DFT results

Crystal & Space group & Theory & Result \\
\hline
K$_{5}$CaTaP$_{4}$ & Cc & r²SCAN+rVV10 & hole mass 2° off the c-axis 2.6 mₑ; hole eff. mass (2° from bc-plane normal) 9.1 mₑ; m$_{h}$* along b 13 mₑ \\
ScZr$_{4}$N$_{5}$ & I4/m & DFT (r2SCAN) & Sc 3d projected DOS at the Fermi level (states/eV per Sc atom) 0.32; Zr 4d projected DOS at the Fermi level (states/eV per Zr atom) 0.50; N 2p projected DOS at the Fermi level (states/eV per N atom) 0.099 \\
La$_{5}$Ge$_{2}$Sb & I4/mcm & DFT (r2SCAN) & magnetic moment 0.45 μB/atom \\
Mg6CuSi & Amm2 & DFT (r2SCAN) & ratio of absorption cross-section to particle volume for a small sphere suspended in water at wavelengths of 400 to 700 nm 10 μm²/μm³; ratio of absorption cross-section to particle volume for a small sphere suspended in water at wavelengths of 700 to 1350 nm 2.5 μm²/μm³ \\